DFT results

Q: What does PW91 give for CsKAgSbCl6 in F-43m (remark: doubtful: it includes the strain energy of another functional's geometry)?
A: The mixing energy relative to Cs2AgSbCl6 and K2AgSbCl6 in the Fm-3m structure is 0.889 meV atom⁻¹.